Ti2NbPt [P42/mmc] by r²SCAN → average Ti Bader charge 1.01 e, average Nb Bader charge 0.54 e, average Pt Bader charge -2.56 e
Sn3IrLa3Ge2 [P-62m, No. 189] by r²SCAN → average La Bader charge 1.42 e, average Ir Bader charge -1.40 e, average Sn Bader charge -0.16 e, average Ge Bader charge -1.19 e
tetragonal hafnium(IV) fluoride by r²SCAN → average Hf Bader charge 2.97 e, average F Bader charge -0.74 e
IrScLa [Pnma, No. 62] by r²SCAN → average La Bader charge 1.17 e, average Sc Bader charge 1.44 e, average Ir Bader charge -2.61 e